Compound	Space group	System	Theory	Remark	Result
gaseous TaF(NH2)	-	name: amidofluorotantalum	binary-encounter-Bethe (BEB) theory on G0W0 levels//ωB97X-D3(BJ)	not checked against measurements; a ground state's spin is unsure	total electron-impact ionization cross section at 8 eV 0.254 Å²; total electron-impact ionization cross section at 10 eV 1.18 Å²; total electron-impact ionization cross section at 12 eV 2.08 Å²; total electron-impact ionization cross section at 15 eV 3.32 Å²; total electron-impact ionization cross section at 20 eV 5.33 Å²; total electron-impact ionization cross section at 30 eV 7.82 Å²
fluorosilicate glass (SiOF) with 7% F (modelled as Si36F8O68)	-	reaction Si-F + H2S → Si-SH + HF of one molecule with one Si-F bond, mean over 3 typical bonds	r2SCAN on r2SCAN+rVV10 geometries	the same calculation in r2SCAN+rVV10 missed its lab check on reaction energies; the glass is a bond-switching model	reaction energy (from the free gas and the empty glass, with the by-product removed to the gas, negative if favourable) 1.21 eV
Cu(P(CH3)3)Cp adsorbed on Al-terminated θ-CuAl2(001) precovered with 2.7 CH3CH(CH2)CH3 per nm²	-	slab area 1.83 × 10⁻¹⁴ cm² per cell	rev-vdW-DF2	the search may have missed a lower arrangement of the layer	shortest bond from adsorbate Cu to surface Al 2.47 Å; shortest bond from adsorbate Cu to surface Cu 2.53 Å; shortest bond from adsorbate C to surface Al 2.01 Å; Cu-P bond length within the adsorbate 2.30 Å; longest C-P bond length within the adsorbate 1.84 Å; longest C-C bond length within the adsorbate 1.55 Å
monoclinic hafnium dioxide	P2₁/c, monoclinic	Lu_{Hf}-Ta_{Hf}, charge -1, spin 1/2, about C1 symmetry, nucleus: Ta with 7 O at 2.00 to 2.24 Å, part of the defect and with the most spin	PBEsol on HSE06 geometries	transition-metal guests' couplings missed their lab check; much of the isotropic part may be the PAW potential's error; the PAW potential made test molecules' isotropic parts too large; the orbital term is left out, and may be large; the isotropic part lacks core polarization	isotropic ¹⁸¹Ta hyperfine coupling a -266 MHz
rutile germanium oxide	P4₂/mnm, tetragonal	Y_{Ge} defect, charge +1, spin 1, about C2v symmetry, nucleus: O with 2 Ge at 1.82 Å and 1 Y at 2.11 Å, 2.88 Å from the atom with the most spin, mean of 2 alike	DFT-HSE06	the sign means little, as η is near 1	quadrupole coupling eQVzz/h of ¹⁷O -5.85 MHz; field-gradient asymmetry η 0.92
O on N's site near the interface of SiO2 on Si3N4	-	2.4 Å into the amorphous Si3N4 from interface 2, at a site bonded to 3 Si, Fermi level at the VBM of amorphous Si3N4, against O2 molecules and N2 molecules	DFT-HSE06	one site in one model; not checked against measurements	formation energy (charge +1) -3.33 eV
reaction CH3OH* → CH3* + OH* on Ru(10-15) precovered with 2.4 Me-amd per nm²	-	1.69 nm² cell, Me-amd: N,N'-dimethylacetamidinate	optB88-vdW//rev-vdW-DF2	the same calculation in rev-vdW-DF2 missed its lab check on clean surfaces' barriers; the clean surface was searched harder than the layer; the clean surface's cell may differ in width	energy of the transition state less that on the clean surface, both relative to the gas 0.50 eV
V_O near the Si₄O₅N₂/Si(001) interface	-	0.8 Å into the amorphous Si4O5N2 from interface 1, total charge 0, reaction: among the atoms of Si-Si + HF, a step that breaks F-H and forms Si-F and Si-H	RPBE	one path at one site in one model; a more direct path may be much lower; an end point may not be fully relaxed; may include a change elsewhere in the stack; more than one step, with one saddle converged; the path dips below its end; the products have a lower arrangement; not checked against measurements	reverse barrier 2.90 eV
rutile (titania)	-	F_{O}-Mg_{Ti}, charge -1, atom: O with 2 Ti at 1.85 to 1.89 Å and 1 Mg at 2.04 Å, 2.0 Å from the defect	HSE06 ΔSCF on r2SCAN geometries	such values missed their lab check	core-level O 1s binding-energy shift (relative to the perfect crystal) -0.23 eV
amorphous indium germanium oxide (In:Ge = 5:1 in atomic ratio) with interstitial hydrogen	-	total charge -1, r(H–In)₁ = 1.87 Å, r(H–In)₂ = 2.07 Å, r(H···O) = 2.58 Å to the nearest O	DFT-r2SCAN	a learned potential made the glass; this method's wavenumbers just missed their lab check	highest harmonic wavenumber of H 1270 cm-1; Bader charge of H -0.46 e
unmodified ZrO₂(001) in the monoclinic phase	-	ordered monolayer of the phosphonic acid C12H27O3P (R-PO(OH)2 → RPO3H* + H*, R = dodecyl, H* on a surface anion), molecules packed at 3.73 per nm², 1 to a cell	rev-vdW-DF2	this kind of calculation missed its lab check; includes a rearrangement of the surface	monolayer thickness (from the uncoated surface's top atom to the molecules', not counting H) 12.1 Å
reconstructed clean β-Si₃N₄(0001) surface after adsorption of 2.7 H/nm²	-	periodic surface cell, 1.50 nm² in area	rev-vdW-DF2//r2SCAN+rVV10	-	shift of the vacuum level from the unmodified surface (against the potential deep in the slab) -0.66 eV